DFT results

free-standing (111) slab of cubic (Fm-3m) ZrO$_{2}$ with 8 cation layers, bare, held to its symmetry | r2SCAN+rVV10 (remark: this method missed its lab check; keeps its phase only while its symmetry is held) | change from the bulk in the spacing between cation layers 1 and 2 (counted from the surface, mean of both faces) -1.7 % | change from the bulk in the spacing between cation layers 2 and 3 (counted from the surface, mean of both faces) 0.3 % | change from the bulk in the spacing between cation layers 3 and 4 (counted from the surface, mean of both faces) -0.1 % | change from the bulk in the spacing between cation layers 4 and 5 (counted from the surface, mean of both faces) 0.1 %
Pbcn Hf$_{0.5}$Zr$_{0.5}$O$_{2}$ (100) slab in vacuum (6 cation layers), indexed on a 4.9 × 5.7 × 5.2 Å cell, Hf and Zr in alternate planes, with 2 H2O taken up on each face per 30 Å² cell | r2SCAN+rVV10 (remark: not checked against measurements) | change from the bulk in the spacing between cation layers 1 and 2 (counted from the surface, mean of both faces) 0.2 % | change from the bulk in the spacing between cation layers 2 and 3 (counted from the surface, mean of both faces) -0.1 % | change from the bulk in the spacing between cation layers 3 and 4 (counted from the surface, mean of both faces) 0.0 %
unsupported 8-cation-layer HfO$_{2}$ (110) slab cleaved from the monoclinic P21/c phase, with 4 H2O taken up on each face per 38 Å² cell | r2SCAN+rVV10 (remark: not checked against measurements) | change from the bulk in the spacing between cation layers 1 and 2 (counted from the surface, mean of both faces) 2.2 % | change from the bulk in the spacing between cation layers 2 and 3 (counted from the surface, mean of both faces) -1.4 % | change from the bulk in the spacing between cation layers 3 and 4 (counted from the surface, mean of both faces) 1.5 % | change from the bulk in the spacing between cation layers 4 and 5 (counted from the surface, mean of both faces) -0.7 %
a free-standing (110) film of 10 cation layers cut from rock salt (Fm-3m) MgO, 2×2 cell, with 7 H2O taken up on each face per 50 Å² cell | r2SCAN+rVV10 (remark: not checked against measurements) | change from the bulk in the spacing between cation layers 1 and 2 (counted from the surface, mean of both faces) 3.7 % | change from the bulk in the spacing between cation layers 2 and 3 (counted from the surface, mean of both faces) -1.4 % | change from the bulk in the spacing between cation layers 3 and 4 (counted from the surface, mean of both faces) 0.5 % | change from the bulk in the spacing between cation layers 4 and 5 (counted from the surface, mean of both faces) -0.2 % | change from the bulk in the spacing between cation layers 5 and 6 (counted from the surface, mean of both faces) 0.1 %
unsupported (0001) slab of corundum-type α-Al$_{2}$O$_{3}$ (space group R$\bar{3}$c) containing 4 cation layers, indexed on a 4.8 × 4.8 × 13.0 Å cell, bare | r2SCAN+rVV10 (remark: this method missed its lab check) | change from the bulk in the spacing between cation layers 1 and 2 (counted from the surface, mean of both faces) -20.0 % | change from the bulk in the spacing between cation layers 2 and 3 (counted from the surface, mean of both faces) 6.4 %
a free-standing (11-20) film of 10 cation layers cut from wurtzite (P63mc) AlN, with 1 H2O taken up on each face per 27 Å² cell | r2SCAN+rVV10 (remark: not checked against measurements) | change from the bulk in the spacing between cation layers 1 and 2 (counted from the surface, mean of both faces) -6.1 % | change from the bulk in the spacing between cation layers 2 and 3 (counted from the surface, mean of both faces) 1.2 % | change from the bulk in the spacing between cation layers 3 and 4 (counted from the surface, mean of both faces) 0.1 % | change from the bulk in the spacing between cation layers 4 and 5 (counted from the surface, mean of both faces) -0.1 % | change from the bulk in the spacing between cation layers 5 and 6 (counted from the surface, mean of both faces) 0.1 %